{"formula": "TiN(100) (clean surface)", "case": "adsorbed product of the step GaMe3 → GaMe2* + Me*, coverage 0.86 per nm²", "xc": "r2SCAN on r2SCAN+rVV10 geometries", "remark": "the program warned about the relaxation's electronic state; the product may have lower forms", "work function with the adsorbate [eV]": 3.49}
{"formula": "adsorbate-free Cu(100)", "case": "adsorbed product of the step WCl5 → WCl4* + Cl*, coverage 0.99 per nm²", "xc": "r2SCAN on r2SCAN+rVV10 geometries", "remark": "may be in another magnetic state; the product may have lower forms", "work function with the adsorbate [eV]": 4.82}
{"formula": "bare Ir(111)", "case": "adsorbed product of the step WF6 → WF5* + F*, coverage 0.98 per nm²", "xc": "r2SCAN on r2SCAN+rVV10 geometries", "remark": "the product may have lower forms", "work function with the adsorbate [eV]": 6.50}
{"formula": "bare W(110)", "case": "intact adsorbed TaCl5, coverage 0.88 per nm²", "xc": "r2SCAN on r2SCAN+rVV10 geometries", "remark": "partly dissociated, with a bond stretched by over 18%; at best metastable, as a reacted form is lower", "work function with the adsorbate [eV]": 5.02}
{"formula": "adsorbate-free Rh(111)", "case": "intact adsorbed GaCl3, coverage 1.01 per nm²", "xc": "r2SCAN on r2SCAN+rVV10 geometries", "remark": "at best metastable, as a reacted form is lower", "work function with the adsorbate [eV]": 5.84}